formula & symmetry & system & functional & remark & result \\
\hline
Zn₅CdO₆ & Cm, monoclinic & - & r2SCAN+rVV10 & - & calculated widest band gap in the vicinity of the Fermi level 0.737 eV; calculated energy of the lowest unoccupied state relative to the highest occupied state 0.737 eV \\
ordered Sb₂AsTe₁.₅Se₀.₅ & Cm, monoclinic & - & vdW-DF2 & doubtful: it includes the strain energy of another functional's geometry & ΔE_mix vs. C2/m Sb₂AsTe₂ and C2/m Sb₂AsSe₂ 6.765 meV per atom \\
Rh₂CaGe₂ & P4/nmm, tetragonal & - & DFT (r2SCAN) & - & a-axis length 4.220 Å; unit-cell edge length c 10.01 Å; theoretical density 7.292 g cm⁻³; average nearest-neighbor distance 2.609 Å; minimum nearest-neighbour distance 2.448 Å \\
Pd₅Hf₃ & P4/mmm, tetragonal & (110) surface plane, 7.2 Å thick layer & DFT (r2SCAN) & doubtful & DOS within ~0.2 eV of E_F 0.527 states/eV per atom \\
ordered Ti₂CS₀.₅Se₀.₅ & P6̄m2, hexagonal & S-site F, on 1 of 4 sublattice sites & hybrid DFT (HSE06) & - & DOS within ~0.4 eV of E_F 0.292 states/eV per atom \\
Al₃AuRu₂ & P4/mmm, tetragonal & (110) surface plane, 4.3 Å thick layer & DFT-PBEsol & - & γ_surf 2.0 J m⁻² \\
palladium monotelluride & R3m, rhombohedral & neutral Te vacancy, 30-atom supercell & hybrid DFT (HSE06) & - & DOS within ~0.4 eV of E_F 0.351 states/eV per atom \\
AuCuSn2 & P-3m1 & - & HSE03 & - & DOS within ~0.4 eV of E_F 0.282 states/eV per atom \\
Zn₂BeSe₂Te & P3m1, trigonal & neutral Te vacancy, pure-element reservoirs, 24-atom supercell & PET-OMat-S (machine-learned potential) & - & E_f 3.5 eV \\
V₇Ti₅ & P3̄m1, trigonal & (101̄0) surface plane, 8.6 Å thick layer & DFT (r2SCAN) & - & work function 4.1 eV \\
In2Ga2BAs5 & I-4m2 & Bi substituting for As (next to 4 Ga), 1 in 25 & OFR2 & doubtful: it includes the strain energy of another functional's geometry & substitution energy E_sub 1.2 eV \\
Mg3ZnO4 & P-43m & Cl substituting for O, 1 in 16 & r2SCAN+D3(BJ) & doubtful: it includes the strain energy of another functional's geometry & substitution energy E_sub 4.0 eV \\
Sn₅Ge₅Si₂ & Cm, monoclinic & neutral Si antisite on the Ge site (next to 2 Ge and 2 Sn), pure-element reservoirs, 36-atom supercell & DFT-PBEsol & doubtful: it relaxed to a cell whose proportions differ from the given one's by over 8% & E_f 0.1 eV \\
Al₉Ga₁₃In₂N₁₅P₉ & P31m, trigonal & well-separated dopants & r2SCAN+SOC & - & DOS within ~0.4 eV of E_F 0.054 states/eV per atom \\
SnZrSr₂O₆ & P2₁/c, monoclinic & - & r2SCAN+D3(BJ)-ATM & - & cell volume per atom 13 A^3/atom \\
ordered LaCuGe₀.₅Sn₀.₅ & P6̄m2, hexagonal & (112̄0) surface plane, 4.4 Å thick layer & PET-MAD-S 1.6 (machine-learned potential) & - & γ_surf 1.2 J m⁻² \\
Ru₃TaTi₂ & Cmmm, orthorhombic & (010) surface plane, 19.5 Å thick layer & optB88-vdW & doubtful: it includes the strain energy of another functional's geometry & γ_surf 2.5 J m⁻² \\
ordered Ge₀.₂Si₀.₈ & I4₁/amd, tetragonal & - & DFT (r2SCAN) & - & calculated minimum vertical band gap 0.662 eV \\
lead sesquioxide & R3̄, rhombohedral & Pb-site Ge (6-fold site), on 1 of 16 sublattice sites & DFT (r2SCAN) & doubtful: it relaxed to a cell whose proportions differ from the given one's by over 8% & substitution energy E_sub -2.3 eV \\
Ba3LaFe2O9 & P-3m1 & neutral Ba vacancy (12-fold site), 30-atom cell, from the pure elements & r2SCAN+rVV10 & - & E_f 9.0 eV \\
Ni₃MgF₈ & R3̄m, rhombohedral & two-dimensional (2D) nanosheet, layer count 2 & OFR2 & - & largest on-site spin moment 1.693 μB \\
Ni₇RhYMg₃ & R3m, rhombohedral & - & DFT (r2SCAN) & - & a-axis length 4.829 Å; unit-cell edge length c 24.50 Å \\
pyrite iridium dioxide & - & Ir-site Zn, on 1 of 16 sublattice sites & hybrid DFT (HSE06) & - & DOS within ~0.4 eV of E_F 0.462 states/eV per atom \\
AgAuLa₂Mg₄ & Amm2, orthorhombic & (110) surface plane, 4.0 Å thick layer & DFT (r2SCAN) & - & average nearest-neighbor distance 2.829 Å; extent of the slab's atomic coordinates along the surface normal 3.605 Å; minimum nearest-neighbour distance 2.691 Å \\
Cu₆Ni₆Ag₂Co & Fmm2, orthorhombic & - & MACE-MPA-0 (machine-learned potential) & - & cell volume per atom 12 A^3/atom \\
Cs3TaS2Se2 & Fmm2 & - & MS0 & - & cell volume per atom 40 A^3/atom \\
VSnSe4 & - & S substituting for Se (next to 2 Sn and 1 V) in a sheet, 12.5% S & rVV10 & - & DOS within ~0.4 eV of E_F 0.477 states/eV per atom; spin polarization near the Fermi level 41.45 %; M_tot per cell 2.22 μB; largest on-site spin moment 1.147 μB \\
ordered Ta₀.₈Nb₀.₂W & P4/mmm, tetragonal & (110) surface plane, 9.1 Å thick layer & DFT-PBEsol & - & γ_surf 3.1 J m⁻² \\
Zn₂Ag₆Au & C2/m, monoclinic & (001) surface plane, 9.5 Å thick layer & vdW-DF2 & - & DOS within ~0.2 eV of E_F 0.277 states/eV per atom \\
Sb₆S₄Se₂Te₃ & Cm, monoclinic & two-dimensional (2D) nanosheet, layer count 2 & HSE12s & - & calculated band-gap energy 0.6 eV \\
Zn₂Pd₉Hf & P4/mmm, tetragonal & Zn-site Ga, on 1 of 4 sublattice sites & hybrid DFT (HSE06) & - & substitution energy E_sub -0.8 eV \\
cadmium(II) oxide & I4/m, tetragonal & neutral O vacancy, Cd-rich case, periodic cell with 24 atoms & DFT (LDA) & doubtful: it includes the strain energy of another functional's geometry & E_f 0.7 eV \\